Calculated properties

[DFT (r2SCAN)] B1 rubidium bromide(110) surface, 19.4 Å thin film: electron affinity χ = 1.2 eV
[DFT-PBE] rock-salt PbSe (Fm-3m), (001) surface, 18.6 Å film: specific surface energy = 0.2 J m⁻²
[PW91] monoclinic Al₅Cu(001) surface (P2/m), 6.7 Å thin film (remark: doubtful: it includes the strain energy of another functional's geometry): specific surface energy = 0.7 J m⁻²
[PET-MAD-S 1.6 (machine-learned potential)] L12 AuPd₃: Debye temperature (elastic) = 224.3 K
[PET-OMat-S+D3(BJ) (machine-learned potential)] HZn2PO5 (P-1), Al substituting for Zn (site 1 of 2), 1 in 8: substitution energy E_sub = -2.5 eV
[DFT (LDA)] rhombohedral As₂BGa(112̄0) surface (R3m), 3.7 Å thin film: VBM depth below vacuum = 5.6 eV
[PBE+rVV10L] brucite MgH2O2 (P-3m1) (remark: doubtful: it includes the strain energy of another functional's geometry): formation energy per atom = -1.8 eV per atom; vs experimental value: formation enthalpy = -924.5 kJ/mol (brucite, 298 K, calorimetry)
[DFT-PBE] orthorhombic S₄SnTi (Imma), point defect In(Sn), 1-in-6 replacement (remark: doubtful: it includes the strain energy of another functional's geometry): substitution energy E_sub = -0.1 eV